* Zn2Si2As3P [C2]: HSE06 calculated energy band gap 1.79 eV
* NaCl-type HgPo: HSE06 calculated energy band gap 0.00 eV
* ordered Mg0.2Hg0.8Se [I-4]: HSE06 calculated energy band gap 0.59 eV
* Zr3SiO8 [I-42m]: DD-r²SCANH with spin-orbit coupling calculated energy band gap 6.49 eV
* scheelite SrWO4: HSE06 calculated energy band gap 6.07 eV
* MgCrO4 [Cmcm]: r²SCAN+rVV10 calculated energy band gap 2.66 eV
* Rb3Se2S [P-62m]: HSE06 calculated energy band gap 1.91 eV
* K2AuBi [Cmcm]: HSE06 calculated energy band gap 1.45 eV
* HfSe3 [P2_1/m]: HSE06 calculated energy band gap 0.94 eV; vs measured: optical gap = 1.02 eV (ZrSe3 type, diffuse reflectance spectroscopy)
* SiTe [P-3m1]: rev-vdW-DF2 calculated energy band gap 0.00 eV; vs measured: SiTe (amorphous): optical gap = 1.24 eV (mobility edge to mobility edge transition, pump-probe reflectivity)
* In3VO6 [Ia-3]: r²SCAN+U calculated energy band gap 1.20 eV
* Rb2GeTeO6 [R3]: HSE06 calculated energy band gap 4.61 eV
* CuGaSnS4 [I-4]: HSE06 calculated energy band gap 2.12 eV
* Li2Ti4O9 [C2/m]: HSE06 calculated energy band gap 4.93 eV
* Tc2Si [I4/mmm]: r²SCAN calculated energy band gap 0.00 eV
* Ca2BiF [Cmcm]: HSE06 calculated energy band gap 1.01 eV